When NbIr₃(111) (Pm3̄m) on top of Si₂N₂O(100) (Cmc2₁) is calculated with r2SCAN+rVV10, the minimum distance across the interface d_min is 2.02 Å. When monolayer WSSe (Se side down) contacted by Al(100) is calculated with r2SCAN+rVV10, the unrelaxed work of separation W_sep is 0.362 J/m², the interlayer distance is 3.41 Å, the contact work function is 4.40 eV and the change in vacuum level upon adsorption of the 2D material is 0.660 eV. When Rh(111) (Fm3̄m)/La₂O₃(0001) (P3̄m1) is calculated with r2SCAN+rVV10 with HSE06 band edges (remark: this method failed a lab check: a barrier's change between two metals on one substrate), the φBn is 2.80 eV and the φBp is 2.48 eV. When Rh3Pt (I4/mmm) is calculated with r2SCAN, the incompressibility is 281 GPa. When MoTe₂(0001) (P6₃/mmc) on top of AgI(111)B (F4̄3m) is calculated with r2SCAN+rVV10, the ideal work of separation is 0.256 J/m², the minimum distance across the interface d_min is 2.80 Å and the potential step due to the interface dipole is -1.08 eV. We ran r2SCAN+rVV10 on YSi₂(001) (I4₁/amd) on top of Sc₂S₃(111) (Fddd) and found that its minimum distance across the interface d_min is 2.24 Å and its potential step due to the interface dipole is -0.683 eV. We ran r2SCAN on ordered Mn₃Ge₀.₅Si₀.₅ (113) (P4/mmm) and found that its work function is 4.36 eV. When TiS₃(001) (P2₁/m) on top of Si(111) (Fd3̄m) is calculated with r2SCAN+rVV10, the minimum distance across the interface d_min is 2.21 Å. We ran r2SCAN+rVV10 on Pm-3n Mo3Si(111) on P63mc InN(10-10) (remark: this method failed a lab check: work of separation) and found that its ideal work of separation is 3.50 J/m². We ran r2SCAN+rVV10 on BaPdS₂(010) (Cmcm) on top of AlInP₂(100) (P4̄m2) [zincblende (110)] and found that its ideal work of separation is 0.723 J/m², its minimum distance across the interface d_min is 2.67 Å and its potential step due to the interface dipole is -2.22 eV. We ran r2SCAN on Hf₃Ru/a-Al₂O₃ (remark: a learned potential made the glass; this method failed a lab check: effective work function on HfO₂) and found that its effective work function (EWF) is 3.73 eV. When Pm-3m LaAlO3(110) on Pnnm PtO2(010), fit 2 is calculated with r2SCAN+rVV10 with HSE06 band edges, the valence band step from the substrate to the film is -1.40 eV and the conduction band step from the substrate to the film is 1.35 eV.